Q: What does r²SCAN give for TlZnBO3 (P-1)?
A: The ΔH<sub>f</sub> is -1.83 eV per atom.

Q: What does r²SCAN give for Nb3Ir5 (Amm2)?
A: The calculated bandgap is 0.00 eV.

Task: estimate the r²SCAN result for monoclinic Ag<sub>2</sub>Hg<sub>2</sub>SiTeSe<sub>2</sub>S<sub>2</sub> (C2, monoclinic).
Answer: volume 25.9 Å^3/atom

Q: What does r2SCAN+U give for the (110) surface of Ba3HgMn4(SO4)8 (P1)?
A: The surface energy is 0.40 J/m2.

Task: estimate the HSE result for rhombohedral Sn<sub>2</sub>O<sub>3</sub> (R3m, rhombohedral).
Answer: calculated bandgap 1.57 eV

Q: What does r²SCAN give for anatase HfO<sub>2</sub>?
A: The volumetric mass density is 8.32 g/cm^3, the energy above the lowest-energy combination of other phases is 33 meV atom⁻¹ and the crystal binding energy relative to isolated atoms is 7.78 eV per atom.
As measured, HfO2 (phase not stated) has a cohesive energy of 7.815 eV per atom (heats of formation). As measured, HfO2 (tetragonal, P42/nmc) has a density of 10.01 g/cm³ (theoretical density).

Task: estimate the the study of adsorption in HSE06 (starting from r2SCAN's structures) result for monoclinic Lu<sub>5</sub>MgHf<sub>2</sub>N<sub>8</sub> (001) (C2/m, monoclinic).
Answer: adsorption energy E<sub>ads</sub> of O at the HSE06 level -0.20 eV

Q: What does r²SCAN give for tetragonal Co<sub>5</sub>Rh<sub>16</sub>Ge<sub>7</sub> (P4/mmm, tetragonal)?
A: The volume is 14.1 Å^3/atom.

Task: estimate the r²SCAN result for YAG (Y3Al5O12) (Ia-3d).
Answer: volumetric mass density 4.55 g/cm^3, energy above the lowest-energy combination of other phases -21 meV atom⁻¹ and crystal binding energy relative to isolated atoms 6.80 eV per atom
Experiment gives it a density of 4.55 g/cm³ (YAG).

Task: estimate the r2SCANh result for trigonal SrZn<sub>15</sub>S<sub>16</sub> (P3m1, trigonal).
Answer: net spin moment 0.00 μB/atom

Q: What does r2SCAN+U give for orthorhombic Mg<sub>3</sub>CdV<sub>4</sub>F<sub>16</sub> (Cmm2, orthorhombic)?
A: The volume is 12.2 Å^3/atom.

Task: estimate the r²SCAN result for tetragonal SrSc<sub>2</sub>Zr<sub>2</sub>Sb<sub>2</sub>S (I4/mmm, tetragonal).
Answer: volume 24.1 Å^3/atom

Task: estimate the r²SCAN result for tetragonal MnScHf<sub>2</sub>N<sub>4</sub> (P4/mmm, tetragonal).
Answer: maximum on-site magnetic moment 3.82 μB, μ_0M_s 0.56 T, unsigned degree of spin polarisation at E<sub>F</sub> 18 % and ferromagnetic stabilization energy relative to the lowest competing magnetic order 44 meV per magnetic atom

Q: What does r²SCAN give for orthorhombic W<sub>3</sub>BC (023) (Cmcm, orthorhombic)?
A: The work function is 4.87 eV.

Task: estimate the r²SCAN result for hexagonal Ca<sub>2</sub>Al<sub>2</sub>Ge<sub>2</sub>Te (P6<sub>3</sub>mc, hexagonal).
Answer: volumetric mass density 3.93 g/cm^3, energy above the lowest-energy combination of other phases 55 meV atom⁻¹ and crystal binding energy relative to isolated atoms 3.89 eV per atom

Task: estimate the r²SCAN result for M'-YTaO<sub>4</sub> (010).
Answer: r2SCAN E<sub>ads</sub>(H<sub>2</sub>, molecular) -0.11 eV

Q: What does r2SCAN+rVV10 give for orthorhombic BiCu<sub>2</sub>SbS<sub>4</sub> (Pmn2<sub>1</sub>, orthorhombic)?
A: The ΔH<sub>f</sub> is -0.35 eV per atom.

Q: What does r2SCAN+U give for Y7Ni8TiOF39 (P2)?
A: The net spin moment is 0.00 μB/atom.

Task: estimate the r²SCAN result for triclinic TlCrGeSeS<sub>3</sub> (P-1, triclinic).
Answer: ΔH<sub>f</sub> -0.64 eV per atom

Task: estimate the r²SCAN result for monoclinic Ta<sub>2</sub>O<sub>5</sub> (001) (C2/m, monoclinic).
Answer: surface energy 0.48 J/m2

Q: What does r²SCAN give for tetragonal ScZr<sub>4</sub>N<sub>4</sub> (310) (I4/m, tetragonal)?
A: The r2SCAN E<sub>ads</sub>(H<sub>2</sub>, molecular) is -0.23 eV.

Task: estimate the HSE result for HfCl2 (P63/mmc).
Answer: calculated bandgap 1.38 eV

Task: estimate the r²SCAN result for monoclinic Rb<sub>7</sub>AgCrMo<sub>7</sub>Sb<sub>8</sub>O<sub>48</sub> (Cm, monoclinic).
Answer: net spin moment 0.00 μB/atom

Q: What does GGA-PBEsol give for Pd8InB (P-3m1)?
A: The volume is 14.4 Å^3/atom.